DFT results

Mn2FeCo5B4 in Cm, neutral Mn-on-Co antisite (site 4 of 5), 36-atom cell
functional: GGA-PBEsol
density of states within about 0.4 eV of the Fermi level: 0.938 states/eV per atom
spin polarisation near the Fermi level: -12.87 %
net spin moment of the cell: 27.01 μB
largest spin moment on one atom: 2.046 μB

L12 TiPt3 in Pm-3m, Li substituting for Pt, 1 in 24
functional: optB86b-vdW
density of states within about 0.4 eV of the Fermi level: 0.877 states/eV per atom

intermetallic MgRhNiIn in F-43m, neutral V_Mg, 32-atom supercell
functional: HSE
density of states within about 0.4 eV of the Fermi level: 0.288 states/eV per atom

Hf6C5 (hafnium carbide) in R-3m, neutral V_Hf (site 1 of 3), 33-atom supercell
functional: GGA-PBEsol
density of states within about 0.4 eV of the Fermi level: 0.349 states/eV per atom

intermetallic SrNi2Al9 in P6/mmm
functional: GGA-PBEsol
density of states within about 0.4 eV of the Fermi level: 0.324 states/eV per atom

MgWRh6 in P4/mmm
functional: GGA-PBEsol
density of states within about 0.4 eV of the Fermi level: 0.847 states/eV per atom

PdNi3Se6 in R3
functional: HSE
density of states within about 0.4 eV of the Fermi level: 0.425 states/eV per atom

BaMn3O6 (barium manganese oxide) in C2/m
functional: HSE
remark: not the ground state
density of states within about 0.4 eV of the Fermi level: 0.107 states/eV per atom
spin polarisation near the Fermi level: 100 %
largest spin moment on one atom: 3.484 μB

BaHfP2 (barium hafnium phosphide) in C2/m
functional: DFT-LDA
density of states within about 0.4 eV of the Fermi level: 0.225 states/eV per atom

intermetallic Cr2Co3Ir3 in Fmmm
functional: GGA-PBEsol
remark: doubtful
density of states within about 0.4 eV of the Fermi level: 1.044 states/eV per atom
spin polarisation near the Fermi level: 33.22 %
shear modulus (Hill average): 192.3 GPa
Young's modulus (Hill average): 458.8 GPa
highest zone-centre vibration of the computed cell: 268.6 cm⁻¹
largest spin moment on one atom: 1.534 μB

Ba2LaHfO6 (barium lanthanum hafnium oxide) in C2/m
functional: r2SCAN+D3(BJ)-ATM+SOC
density of states within about 0.4 eV of the Fermi level: 0.840 states/eV per atom

intermetallic Y2Pt9Ag in P4/mmm, neutral V_Y, 24-atom supercell
functional: HISS
density of states within about 0.4 eV of the Fermi level: 0.638 states/eV per atom

S5 Sn4 Te3 in P3m1, neutral V_Sn (site 1 of 4), 36-atom supercell
functional: DFT-LDA
density of states within about 0.4 eV of the Fermi level: 0.324 states/eV per atom

rock salt indium arsenide in Fm-3m, Si_As, 1 in every 16 substituted
functional: r²SCAN
density of states within about 0.4 eV of the Fermi level: 0.520 states/eV per atom

C15 TiCo2, Pb_Co, 1 in every 16 substituted
functional: SOGGA11
remark: doubtful: the cell isn't fully relaxed
density of states within about 0.4 eV of the Fermi level: 1.585 states/eV per atom
spin polarisation near the Fermi level: -13.65 %
net spin moment of the cell: 4.762 μB
largest spin moment on one atom: 0.509 μB

MgTiIrRh in F-43m
functional: HSE
density of states within about 0.4 eV of the Fermi level: 0.112 states/eV per atom